With HSE06 on r2SCAN geometries, we obtain for a Ga atom (bonded to 4 O; 3.90 Å from the defect) at interstitial H (charge -1; as a hydroxyl; nearest metals Ga at 2.4 Å, In at 2.6 Å, Ga at 2.8 Å, In at 3.0 Å and In at 3.1 Å) in non-crystalline In-Ga oxide of metal composition In:Ga = 2:1 (remark: such values missed their lab check; a learned potential made the glass; metals trap two of the electrons, and in HSE06 such forms are almost never as stable as charge +1) a nuclear quadrupole coupling constant C_Q of ⁷¹Ga of -15.5 MHz.
Calculations on the (Sb_Ge–H_i) defect complex in diamond-cubic Ge (most stable configuration of each charge state) with DD-r2SCAN yield an Ω_rel at q = 0 of 15.7 Å^3, a slope of the defect formation energy versus biaxial strain in the (001) plane (tensile positive) for charge state 0 of -94 meV/%, a strain derivative of the defect formation energy for uniaxial stress along [110] (tensile strain positive), charge state 0, minimum over defect orientations of -57 meV/% and a maximum ∂E_form/∂ε over orientations, uniaxial tension along [110] with lateral relaxation, charge state 0 of -35 meV/%.
With r²SCAN, we obtain for SH-decorated Si dangling bond with three Si back-bonds near the Si2N2O/Si(001) interface (at a depth of 1.0 Å in the Si from interface 2) (remark: one site in one model; the site was built around H, so may be tight; a lower structure may be missing; its depth differs with its charge; not checked against measurements) a SH binding energy (positive = bound) vs. the free radical, charge state 0 before and after of 1.66 eV, a binding energy of SH (positive for bound) referenced to the free SH radical, EF at the valence-band maximum of Si of 1.66 eV, an Eb (>0 bound, free SH radical reference) at midgap EF of Si of 1.66 eV and a binding energy (positive if bound) relative to a free SH radical, Fermi level at the CBM of Si of 1.58 eV.
With r2SCAN + T-matrix and Boltzmann transport, we obtain for the W_Ga defect in beta-Ga2O3 [C2/m] (octahedrally coordinated Ga site, +2 charge state, 1 unpaired electron, free-carrier scattering excluded, defect density 1×10²⁰ /cm³) (remark: this method missed its lab check on dopants that give free carriers; leaves out scattering by the defect's spin or reorientation) an average mass-only phonon-defect scattering rate at 1.5 THz of 1.7 ns⁻¹, an average mass-only phonon-defect scattering rate at 2 THz of 9.6 ns⁻¹, an average mass-only phonon-defect scattering rate at 3 THz of 82 ns⁻¹, an average mass-only phonon-defect scattering rate at 4 THz of 53 ns⁻¹ and an average mass-only phonon-defect scattering rate at 6 THz of 26 ns⁻¹.
Calculations on a recoiling N atom in Si2N2O (sinoite structure, axes c < b < a, bonded to 3 Si, 200-atom cell at 0 K, kicked about 3° off [010], 26° from pointing at a bonded neighbour, on a line that passes 0.6 Å from the N atom 2.8 Å ahead, one trajectory after a recoil of 27.1 eV) with r2SCAN molecular dynamics yield a total number of atoms left in interstitial, off-lattice or antisite positions of 2, a like-atom replacement count of 0.00 and a final PKA distance d_final from its starting site of 1.4 Å.
Calculations on the gas-phase ligand exchange Co(tmeda)Cl2 + SiH2I2 → Co(tmeda)ClI + SiH2ClI (tmeda: tetramethylethylenediamine) with PBE0-D3(BJ)//ωB97X-D3(BJ) (remark: not checked against measurements) yield an enthalpy of reaction at 298 K of -27.3 kJ/mol.
Calculations on a Si atom (bonded to 3 Cl and Si, and to N of the surface) of intact adsorbed Si2Cl6 on NH2/H-terminated Si(100)-(2×1) (one of each per dimer, all NH2 on the same side of the dimer row) (adsorbed at a surface density of 0.85 × 10¹⁴ per cm²) with PBEsol ΔSCF on r2SCAN+rVV10 geometries (remark: its lab check passed, but had no case like this) yield a Si 2p3/2 binding energy (referenced to the vacuum level of the adsorbate-free surface, calibrated to one measured line) of 106.52 eV and a Si 2p3/2 binding energy shift relative to the substrate peak of 3.13 eV.
Calculations on a surface Ti atom (bonded to 6 Si, and to O, Cl and Mo of the adsorbate; 0.1 Å above the adsorbate-free surface's top heavy atom) beside reacted MoOCl4 (split into Cl2Mo (on Si and Ti), O (on Si and Ti) and 2 × Cl (on Ti)) on pristine (001) facet of C54-type TiSi2 (adsorbed at a surface density of 0.64 × 10¹⁴ per cm²) with r2SCAN+rVV10 (remark: the thin slab distorts; the surface is metastable, as it has a lower form; other products may be lower) yield a shortest Ti–Si bond length of 2.61 Å, a maximum bond distance r_max(Ti–Si) of 2.88 Å, a Ti–O bond length to the adsorbate of 2.03 Å, a Ti–Cl bond length to the adsorbate of 2.58 Å and a Ti–Mo bond length to the adsorbate of 2.74 Å.
Calculations on an In atom (with a share of the trapped electrons; neighbours O at 2.07, 2.21, 2.21, 2.38 and 2.42 Å; nearest metal Ga at 2.86 Å; 1.81 Å from the defect) at an O vacancy with one H 3.7 Å away (charge -1; as H on metal; the missing O was bonded to 4 In; the metals nearest to the vacant site are Ga at 1.7 Å, In at 1.7 Å, In at 1.8 Å, In at 3.2 Å and Zn at 3.6 Å) in a-In–Ga–Zn–O with cation ratio In:Ga:Zn = 4:1:1 with r²SCAN (remark: not checked against measurements; a learned potential made the glass; it may ionize in a larger cell; metals trap two of the electrons, and in HSE06 such forms are almost never as stable as charge +1; without the cell's charged background, about 0.2 eV higher per unit of positive charge; with the core hole its sign may differ) yield an initial-state In 1s core-level shift (CLS) from the mean In binding energy in the defect-free film of 0.38 eV and a defect-induced initial-state shift in the In 1s binding energy of the same atom of 0.81 eV.
With B3LYP-D4/C-PCM, we obtain for INT2, acid hydrolysis of the Si–N bond of silicon nitride cluster SiF3–NHSi(OH)3 with H3O⁺ in water (3 further explicit waters, etchant at 1 mol/L, associative path; at this point: adduct) a Si-N bond distance (bond to the leaving group) of 1.721 Å, a new Si–O bond length of 1.690 Å and an angle between the newly bound group and the leaving group at the reaction center of 121 °.
Calculations on the reaction Ru(acac)2(CO)2* → Ru(CH3C(O)CC(CH3)O)(acac)(CO)2* + H* on Al-terminated RuAl(100) precovered with 1.9 CH3CH(CH2)CH3 per nm² (1.61 nm² cell, acac: acetylacetonate) with harmonic transition-state theory on r2SCAN+rVV10//rev-vdW-DF2 (remark: the same calculation in rev-vdW-DF2 missed its lab check on clean surfaces' barriers; any barrier to entering the layer is left out; may be too fast, as any rise to the separated fragments isn't counted) yield a log10 of the reactive sticking probability at 300 °C, assuming no blocking by the layer of 0.0.
Calculations on the reaction GaCl2* → GaCl* + Cl* (decomposition of an adsorbed fragment; the group's Cl moves to a surface In atom that is three or more bonds from its site, and its Ga atom bonds to a surface N atom that is two bonds from its site) at two bonded surface atoms (In-H and N-GaCl2) on otherwise clean InN(10-10) surface (lateral cell area of 1.61 nm²) with transition-state theory on rev-vdW-DF2//r2SCAN+rVV10 (remark: r2SCAN+rVV10 missed its lab check on barriers; the surface rearranged as it relaxed) yield a common logarithm of the rate constant in s⁻¹ for going from the path's initial state over the barrier at 400 °C of 11.3, a common logarithm of the rate constant in s⁻¹ for going from the path's initial state over the barrier at 550 °C of 11.6 and a common logarithm of the rate constant in s⁻¹ for going from the path's initial state over the barrier at 700 °C of 11.8.